With vdW-DF-cx, we obtain for a neutral In vacancy (12-fold site) in Sr2IrAuIn4 (Amm2) (32-atom cell) an electronic density of states near the Fermi level (within about 0.4 eV) of 0.510 states/eV per atom.

Calculations on neutral Cr on the Ga site in NbCr4Ga (F-43m, #216) (24-atom simulation cell) with HSEsol yield an electronic density of states near the Fermi level (within about 0.4 eV) of 0.470 states/eV per atom, a DOS spin polarization near EF of 16.50 %, a total spin moment ms of the cell of 3.057 Bohr magnetons and a highest spin magnetic moment among all atomic sites of 3.296 Bohr magnetons.

Calculations on Sn substituting for Ge in Cu2GeS2Se (Imm2) (1 in 5) with WC yield an electronic density of states near the Fermi level (within about 0.4 eV) of 0.093 states/eV per atom.

With EV93, we obtain for a Ti-on-Nb substitution in Nb2V3Al (P6_3/mmc, #194) (1 of 12 replaced) an electronic density of states near the Fermi level (within about 0.4 eV) of 1.128 states/eV per atom.

Calculations on a Lu-on-Y substitution (next to 3 Bi, 2 Ga and 10 Y) in Y10Ga3Bi3 (P-62m, #189) (1 of 20 replaced) with SOGGA11 yield an electronic density of states near the Fermi level (within about 0.4 eV) of 0.697 states/eV per atom.

Calculations on mitrofanovite Pt3Te4 (R-3m, #166) with HSE06+D3(BJ) yield an electronic density of states near the Fermi level (within about 0.4 eV) of 0.268 states/eV per atom.

With r2SCAN, we obtain for MgPtZn (F-43m, #216) (remark: doubtful) an electronic density of states near the Fermi level (within about 0.4 eV) of 0.327 states/eV per atom, a G_Hill of 21.15 GPa, an aggregate Young's modulus Y (VRH) of 59.03 GPa, an elastic modulus C44 of 19.23 GPa, a Poisson's ratio from the Hill-averaged bulk and shear moduli of 0.396 and a longitudinal sound velocity vl (polycrystalline) of 3.785 km/s.

Calculations on a Bi-on-Sn substitution in Ag6InSn (P-6m2, #187) (1 of 6 replaced) with HSE06 yield an electronic density of states near the Fermi level (within about 0.4 eV) of 0.252 states/eV per atom.

Calculations on HfV3In2C2 (P3m1) with HSE06 yield an electronic density of states near the Fermi level (within about 0.4 eV) of 0.429 states/eV per atom.

With vdW-DF3-opt1, we obtain for a Sr-on-Ca substitution in Ca2Pd3Zn (R-3m, #166) (1 of 8 replaced) an electronic density of states near the Fermi level (within about 0.4 eV) of 0.343 states/eV per atom.

Calculations on La substituting for Ca in Ca2NbNi3As4 (C222) (1 in 6) with PBEsol yield an electronic density of states near the Fermi level (within about 0.4 eV) of 0.502 states/eV per atom.

With PBEsol, we obtain for a Pd-on-In substitution in InTe (Fm-3m, #225) (1 of 27 replaced) an electronic density of states near the Fermi level (within about 0.4 eV) of 0.443 states/eV per atom.